Simulation summary

With SevenNet-0 (machine-learned potential), we obtain for Sc6SiGeC2 in Fm-3m a bulk modulus K of 99 GPa. Calculations on monoclinic ordered La2Pt2Mg0.5Cd0.5 in C2/m with PET-MAD-S 1.6 (machine-learned potential) yield a bulk modulus K of 73 GPa.